Calculated properties

Compound; Space group; Case; Method; Remark; Surface energy [J/m2]
(010)-oriented Ta2Zr4C5 surface; #12; film thickness 9.7 Å; HSE06; doubtful: it includes the strain energy of another functional's geometry; 4.16
(110)-oriented NiPt3Ta surface; #15; film thickness 8.5 Å; r²SCAN+rVV10; -; 2.77
KCO2H; Cmcm; (100) surface, 11.7 Å film; GGA-PBEsol; -; 0.26
(10-11)-oriented Zn4AgAu2 surface; #166; film thickness 3.7 Å; HSE06; doubtful: it includes the strain energy of another functional's geometry; 0.89